compound	space group	system	functional	remark	result
La$_4$Lu	R$\bar{3}$m, #166	pressure: 2 GPa	HISS	-	average DOS within approximately ±0.2 eV of the Fermi level 1.121 states/eV per atom
LaSrPdAg	Amm2, #38	-	hybrid DFT (HSE06)	-	average DOS within approximately ±0.2 eV of the Fermi level 0.670 states/eV per atom; ⟨v$_F$⟩ 4.681 10⁵ m/s
SrLaAg$_2$Bi$_2$	P$\bar{3}$m1, #164	-	DFT (LDA)	-	average DOS within approximately ±0.2 eV of the Fermi level 0.428 states/eV per atom
Sc$_2$N	P6$_3$mc, #186	-	hybrid DFT (HSE06)	-	average DOS within approximately ±0.2 eV of the Fermi level 0.530 states/eV per atom
Zr4SnC2As	P-6m2	-	hybrid DFT (HSE06)	doubtful: the average over energy may be far from the value at the Fermi level itself, and can even change the other way	average DOS within approximately ±0.2 eV of the Fermi level 0.230 states/eV per atom
A15 Nb$_3$Si	Pm$\bar{3}$n, #223	+3% equibiaxial strain in (001), other strain components zero	mBEEF	-	average DOS within approximately ±0.2 eV of the Fermi level 1.273 states/eV per atom; ΔE vs. the undeformed cell 35.03 meV atom⁻¹; ⟨σ$_∥$⟩ (tension positive) 11.16 GPa
hexagonal WC	P$\bar{6}$m2, #187	under uniaxial strain of +2.4% in the [0001] direction	rev-vdW-DF2	-	average DOS within approximately ±0.2 eV of the Fermi level 0.127 states/eV per atom; ΔE vs. the undeformed cell 16.25 meV atom⁻¹; σ$_{uniaxial}$ (tensile > 0) 20.66 GPa
ordered Mo$_{0.25}$W$_{0.75}$	P4/mmm, #123	-	hybrid DFT (HSE06)	-	average DOS within approximately ±0.2 eV of the Fermi level 0.372 states/eV per atom; ⟨v$_F$⟩ 5.676 10⁵ m/s
TaNi$_6$Sn	P4/mmm, #123	-	HISS	-	average DOS within approximately ±0.2 eV of the Fermi level 0.400 states/eV per atom
Ti$_2$HfRh$_3$	P4/mmm, #123	keeping the Ti$_2$NbRh$_3$ lattice	DFT-PBEsol	-	average DOS within approximately ±0.2 eV of the Fermi level 0.904 states/eV per atom; Drude ħω_p (rms average over x, y and z) 4.474 eV; in-plane Drude plasma frequency 4.773 eV; free-carrier plasma energy in the c direction 3.805 eV; directionally averaged resistivity–mean free path product 9.828 10⁻¹⁶ Ω m²; basal-plane ρλ 8.727 10⁻¹⁶ Ω m²
Zr$_2$Se	P6$_3$/mmc, #194	-	optB88-vdW	-	average DOS within approximately ±0.2 eV of the Fermi level 0.516 states/eV per atom
LaAuGa$_6$	P4/mmm, #123	-	SOGGA11	-	average DOS within approximately ±0.2 eV of the Fermi level 0.283 states/eV per atom
Zn3Sn	R-3m	-	hybrid DFT (HSE06)	-	average DOS within approximately ±0.2 eV of the Fermi level 0.292 states/eV per atom; ⟨v$_F$⟩ 11.95 10⁵ m/s
Ca$_2$Au	Cmce, #64	-	DFT-PBEsol	-	average DOS within approximately ±0.2 eV of the Fermi level 0.787 states/eV per atom
ordered Sn$_{0.5}$Ge$_{0.4}$Si$_{0.1}$	Imm2, #44	pressure: 2 GPa	SG4	-	average DOS within approximately ±0.2 eV of the Fermi level 0.089 states/eV per atom
Sr$_2$Zn$_2$In$_2$GaPb$_3$	C2, #5	-	N12	doubtful: this method may have relaxed the cell to another structure than the given one	average DOS within approximately ±0.2 eV of the Fermi level 0.456 states/eV per atom
Ag$_3$BiS$_2$Te$_2$	C2, #5	-	mBEEF	-	average DOS within approximately ±0.2 eV of the Fermi level 0.467 states/eV per atom
Nb$_4$MoAl	P4/mmm, #123	-	DFT (LDA)	-	average DOS within approximately ±0.2 eV of the Fermi level 0.562 states/eV per atom
C15 HfNi$_2$	Fd$\bar{3}$m, #227	-	AM05	-	average DOS within approximately ±0.2 eV of the Fermi level 0.640 states/eV per atom
WTaMoRu	P4mm	on the lattice of TiTaMoRu	DFT-PBEsol	-	average DOS within approximately ±0.2 eV of the Fermi level 0.664 states/eV per atom; ⟨v$_F$⟩ 3.720 10⁵ m/s; Drude ħω_p (rms average over x, y and z) 4.176 eV; in-plane Drude plasma frequency 4.343 eV; free-carrier plasma energy in the c direction 3.820 eV; directionally averaged resistivity–mean free path product 12.45 10⁻¹⁶ Ω m²
VWIrPt	Pmmm, #47	keeping the VWIrNi lattice	hybrid DFT (HSE06)	-	average DOS within approximately ±0.2 eV of the Fermi level 0.329 states/eV per atom; ⟨v$_F$⟩ 8.250 10⁵ m/s
ZrCu$_2$In	Fm$\bar{3}$m, #225	pressure: 4 GPa	DFT-PBEsol	-	average DOS within approximately ±0.2 eV of the Fermi level 0.321 states/eV per atom; ⟨v$_F$⟩ 7.020 10⁵ m/s; isotropic shear modulus μ (Hill approximation) 61.57 GPa; E$_{VRH}$ 162.6 GPa; elastic constant C$_{11}$ 199.8 GPa; elastic constant C$_{12}$ 126.7 GPa
AlGa2PBi2	I-4m2	-	HLE17	-	average DOS within approximately ±0.2 eV of the Fermi level 0.027 states/eV per atom
TaHfW$_4$Mo$_2$	P$\bar{4}$m2, #115	-	r2SCAN+D3(BJ)	-	average DOS within approximately ±0.2 eV of the Fermi level 0.545 states/eV per atom
RhIr$_7$	Fm$\bar{3}$m, #225	-	MS2	-	average DOS within approximately ±0.2 eV of the Fermi level 0.920 states/eV per atom
Ga$_4$N$_2$AsSb	Pmm2, #25	-	DFT (r2SCAN)	-	average DOS within approximately ±0.2 eV of the Fermi level 0.176 states/eV per atom
HfRh4Zn2Ga	P4/mmm	-	TM	-	average DOS within approximately ±0.2 eV of the Fermi level 0.205 states/eV per atom
FeAlGe	P4/nmm, #129	shear strain of +2.25% between the [110] and [001] directions	DFT (LDA)	-	average DOS within approximately ±0.2 eV of the Fermi level 0.592 states/eV per atom
ZrIrNiSi$_2$	I$\bar{4}$m2, #119	keeping the ZrCoNiSi$_2$ lattice	PBEsol+SOC	-	average DOS within approximately ±0.2 eV of the Fermi level 0.536 states/eV per atom
Ca$_2$Au$_3$Ga	Cm, #8	-	r2SCAN+SOC	-	average DOS within approximately ±0.2 eV of the Fermi level 0.517 states/eV per atom
TiW$_2$C$_2$	Immm, #71	-	r2SCAN+D3(BJ)	-	average DOS within approximately ±0.2 eV of the Fermi level 0.395 states/eV per atom
Ag$_2$Te$_2$Se	C2/m, #12	shear strain of +1.2% between the [100] and [010] directions	DFT-PBEsol	-	average DOS within approximately ±0.2 eV of the Fermi level 0.547 states/eV per atom; ΔE vs. the undeformed cell 0.010 meV atom⁻¹; tangential stress 0.016 GPa